{"compound": "Zr3Rh2Au", "space_group": "P4/mmm", "method": "r2SCAN", "DOS(EF) [per eV per atom]": 0.90}